Calculations on Fd-3m Si(100) on P-3m1 MgO2H2(0001) with r²SCAN+rVV10 with HSE06 band edges yield a valence offset (film less substrate) of 0.878 eV and a conduction offset (film less substrate) of -4.55 eV.

Calculations on P-6m2 TaN(10-10) on Pnnm NiSb2(101), fit 2 with r²SCAN+rVV10 yield a work of separation of 0.773 J/m², a shortest distance across of 2.13 Å and a contact potential of 0.841 eV.

Calculations on Fm-3m Al(100) on C2/c Ta2O5(110), fit 3 with r²SCAN+rVV10 with HSE06 band edges (remark: this method failed a lab check: a barrier's change between two metals on one substrate) yield an electron barrier of 0.558 eV and a hole barrier of 4.13 eV.

With r²SCAN with HSE06 band edges, we obtain for V₃Ge/Si(110) an electron barrier of 0.324 eV and a hole barrier of 0.795 eV.